DFT results

r²SCAN ΔSCF run on TiN(001)/a-SiO2/TiN(001) (+1.7 O/nm²), Si atom (bonded to 2 O at 1.66 to 1.76 Å, 1 N at 1.93 Å and 1 Ti at 2.56 Å; 2.9 Å from the defect's centre; 2.0 Å into the amorphous SiO2 from the electrode's outer plane) at H on O's site (2.0 Å into the amorphous SiO2 from the electrode's outer plane) in a stack (remark: atoms' shifts narrowly missed their lab check; one small model of the interface; the oxide's binding energies are probably too high) finished: Si 2p BE (vs. E_F, calibrated to one measured line) = 101.58 eV